{"formula": "NbTi₂CN₂", "sg": "Imm2, no. 44", "xc": "HSE03", "near-Fermi-level density of states (DOS, window half-width ≈ 0.2 eV) [states/eV per atom]": 0.293}
{"formula": "Al₂Ir", "sg": "Immm, no. 71", "xc": "HSE06", "near-Fermi-level density of states (DOS, window half-width ≈ 0.2 eV) [states/eV per atom]": 0.135}
{"formula": "Pb₂Ge₃", "sg": "R3̄m, no. 166", "xc": "PBEsol", "near-Fermi-level density of states (DOS, window half-width ≈ 0.2 eV) [states/eV per atom]": 0.302}
{"formula": "AuHf₅", "sg": "P4/mmm, no. 123", "xc": "r²SCAN", "near-Fermi-level density of states (DOS, window half-width ≈ 0.2 eV) [states/eV per atom]": 0.959}
{"formula": "ScGa3N3As", "sg": "P3m1", "xc": "PBEsol", "near-Fermi-level density of states (DOS, window half-width ≈ 0.2 eV) [states/eV per atom]": 0.079, "G_VRH [GPa]": 48.88, "VRH-averaged elastic modulus E [GPa]": 129.7, "elastic stiffness c11 [GPa]": 195.2, "elastic stiffness c12 [GPa]": 97.30, "elastic stiffness c13 [GPa]": 86.26}
{"formula": "L12-ordered PtFe₃", "case": "-1.2% biaxial strain in the (110) plane", "xc": "r²SCAN+rVV10", "near-Fermi-level density of states (DOS, window half-width ≈ 0.2 eV) [states/eV per atom]": 0.831, "⟨v_F⟩ [10⁵ m/s]": 3.270, "spin polarization around the Fermi energy [%]": -73.80, "maximum atom-resolved spin moment [μB]": 3.087, "strain-induced change in total energy [meV/atom]": -1.535, "avg. in-plane stress (+ = tension) [GPa]": 0.273, "measured": "unstrained PtFe3 (ordered fcc, Pm-3m): ordered moment 2.7 μB (for Fe)"}
{"formula": "gamma-TiCu", "sg": "P4/nmm", "xc": "GAM", "near-Fermi-level density of states (DOS, window half-width ≈ 0.2 eV) [states/eV per atom]": 0.637, "⟨v_F⟩ [10⁵ m/s]": 3.631}
{"formula": "TaGe2", "sg": "I4/mmm", "case": "on the lattice of MoGe2", "xc": "HSE06", "near-Fermi-level density of states (DOS, window half-width ≈ 0.2 eV) [states/eV per atom]": 0.203, "⟨v_F⟩ [10⁵ m/s]": 10.24}